Compound & Space group & Case & Theory & Result \\
\hline
Rh2HfIn & I4/mmm & - & r2SCAN & shear modulus G 82 GPa; E-modulus 216 GPa \\
Sn6SiO8 & F-43m & (110) surface & the study of adsorption in HSE06 (starting from r2SCAN's structures) & E_ads of CO (HSE06) -0.03 eV \\
orthorhombic CdZn₄Se₄S & Imm2 & (100) face & the study of adsorption in HSE06+D4 (starting from r2SCAN's structures) & CO adsorption energy (HSE06+D4) -0.38 eV \\
Ti3GeN2 & P63/mmc & (10-12) surface & r2SCAN & E_vac − E_F 3.52 eV \\